First-principles data

| compound | system | theory | remark | atoms-in-molecules (AIM) charge of the reacting O atom at the transition state [e] | atoms-in-molecules (AIM) charge of the reacting H atom at the transition state [e] | atoms-in-molecules (AIM) charge of the reacting Mo atom at the transition state [e] | atoms-in-molecules (AIM) charge of the reacting Br atom at the transition state [e] |
|---|---|---|---|---|---|---|---|
| amorphous SiO2 with 4.1 OH per nm² | reaction O-H* + MoO2Br2 → O-MoO2Br* + HBr at a full inhibitor layer of bis(dimethylamino)dimethylsilane (bound by SiMe2(NMe2)2 + H* → SiC4H12N* + C2H7N; 2.1 per nm²), less one molecule per cell,, 1.45 nm² cell | r2SCAN+rVV10 | an unconfirmed saddle; one patch of a glass that a learned potential made; the reference layer relaxed to a lower form; the slab has a lower form | -1.44 | 0.36 | 2.52 | -0.41 |